crystal	symmetry	theory	isotropic shear modulus μ (Hill approximation) [GPa]	E_VRH [GPa]	second-order elastic constant C11 [GPa]	second-order elastic constant C12 [GPa]	second-order elastic constant C13 [GPa]	second-order elastic constant C33 [GPa]
InK2CsBr4	I4/mmm, #139	LDA	9.06	24.05	55.56	6.22	7.11	57.65